{"compound": "Ti2TaNb3", "space_group": "P-1", "method": "GGA-PBEsol", "remark": "without LO-TO splitting", "highest zone-center phonon frequency [cm-1]": 218}
{"compound": "Cd2Nb2O7", "space_group": "C2/m", "method": "GGA-PBEsol", "onset of strong absorption (10 per μm) [eV]": 3.514, "reflectance at 589 nm [%]": 14.76, "refractive index at 589 nm": 2.248, "extinction coefficient at 589 nm": 0.000, "refractive index at 193 nm": 2.419, "extinction coefficient at 193 nm": 1.011}
{"compound": "Cd5Hg3Se6Te2", "space_group": "P1, no. 1", "system": "neutral vacant Se site (site 3 of 6), 32-atom cell", "method": "HLE16", "calculated widest gap near the Fermi level [eV]": 1.195, "calculated gap between filled and empty levels [eV]": 1.195}
{"compound": "Ba6RhPd2Au", "space_group": "R3", "system": "neutral Pd vacancy (next to 6 Ba and 1 Rh), 30-atom cell", "method": "GGA-PBEsol", "density of states within about 0.4 eV of the Fermi level [states/eV per atom]": 0.639}
{"compound": "(100)-oriented Fe3Pt2Ni surface", "space_group": "C2/m, no. 12", "system": "12.8 Å film", "method": "EAM (force field)", "surface energy [J/m2]": 2.56}
{"compound": "Li2ZrF6", "space_group": "P-31m", "system": "(11-20) surface, 10.0 Å film", "method": "vdW-DF2", "ionization energy [eV]": 8.73}
{"compound": "V12Al3Sn", "space_group": "Pmmm, no. 47", "system": "neutral vacant vanadium site (site 1 of 5), 32-atom cell, from the pure elements", "method": "PET-OMat-S (machine-learned potential)", "formation energy [eV]": 2.24}
{"compound": "SrPdSb", "space_group": "P6_3/mmc, no. 194", "system": "Sb-site Bi, 1 in 8", "method": "WC", "density of states within about 0.4 eV of the Fermi level [states/eV per atom]": 0.687}
{"compound": "(100)-oriented Zr2TiGa2 surface", "space_group": "P4/mbm, no. 127", "system": "3.5 Å film", "method": "r²SCAN+D3(BJ)-ATM", "net magnetic moment [μB/atom]": 0.69}
{"compound": "ThRh2B2C", "space_group": "I4/mmm, no. 139", "system": "B-site Ga, 1 in 10", "method": "r2SCAN meta-GGA", "lattice constant a [Å]": 3.898, "lattice constant c [Å]": 10.39, "mean distance from the doped site to its nearest neighbour [Å]": 1.866, "change in volume per atom [%]": 3.350}
{"compound": "W4MoC5", "space_group": "P-6m2", "system": "Nb substituting for W (site 1 of 2), 1 in 16", "method": "MACE-MPA-0 (machine-learned potential)", "substitution energy [eV]": -0.03}
{"compound": "In2Po5", "space_group": "C2/m, no. 12", "method": "rVV10", "bulk modulus [GPa]": 24}
{"compound": "Sr2Ag2PBi", "space_group": "P3m1", "method": "PET-OMAD-S (machine-learned potential)", "elastic constant C44 [GPa]": 25.22, "Poisson's ratio (Hill average)": 0.249, "longitudinal speed of sound in a polycrystal [km/s]": 3.454, "transverse speed of sound in a polycrystal [km/s]": 1.997, "elastic Debye temperature [K]": 223.0}
{"compound": "La2Cu4AsP3", "space_group": "Amm2, no. 38", "method": "r2SCAN meta-GGA", "mean distance from As to its 4 nearest neighbours [Å]": 2.469}
{"compound": "Ba2PtAs2", "space_group": "C2/m, no. 12", "system": "As-site P (3-fold site), 1 in 12", "method": "r²SCAN+SOC", "density of states within about 0.4 eV of the Fermi level [states/eV per atom]": 0.406}
{"compound": "Hf5Ru4Zn", "space_group": "P4/mmm, no. 123", "method": "r²SCAN+SOC", "remark": "doubtful: it includes the strain energy of another functional's geometry", "formation energy [eV/atom]": -0.74}
{"compound": "Hf2CoNi3Si4", "space_group": "P-4m2, no. 115", "method": "HSE06 hybrid DFT", "density of states within about 0.4 eV of the Fermi level [states/eV per atom]": 0.321, "spin polarisation near the Fermi level [%]": -1.00, "largest spin moment on one atom [μB]": 1.424}
{"compound": "(010)-oriented ordered In0.5Al0.5N surface", "space_group": "Pna2_1, no. 33", "system": "16.6 Å film", "method": "AM05", "electron affinity [eV]": 3.90}
{"compound": "(11-20)-oriented TiPdGe surface", "space_group": "P6_3mc, no. 186", "system": "6.3 Å film", "method": "DFT-LDA", "density of states within about 0.2 eV of the Fermi level [states/eV per atom]": 0.981}
{"compound": "Cu3AsSe4", "space_group": "I-42m, no. 121", "system": "Se-site N, 1 in 16", "method": "GGA-PBEsol", "density of states within about 0.4 eV of the Fermi level [states/eV per atom]": 0.413}
{"compound": "ZnAl2O4 spinel", "space_group": "Fd-3m, no. 227", "system": "Al-site vanadium, 1 in 8", "method": "r2SCAN meta-GGA", "substitution energy [eV]": 2.01}
{"compound": "TlIO4", "space_group": "I41/a", "method": "r2SCAN meta-GGA", "lattice constant a [Å]": 5.906, "lattice constant c [Å]": 12.68}
{"compound": "V3Ga2N", "space_group": "P4132", "system": "P substituting for N, 1 in 4", "method": "r²SCAN-L", "remark": "doubtful: it includes the strain energy of another functional's geometry", "substitution energy [eV]": 1.73}
{"compound": "Co4Al3Ge", "space_group": "Pmmm, no. 47", "system": "neutral Ge-on-Al antisite (next to 6 Al and 8 Co), 32-atom cell, from the pure elements", "method": "HSE06 hybrid DFT", "remark": "doubtful: it includes the strain energy of another functional's geometry", "formation energy [eV]": 0.63}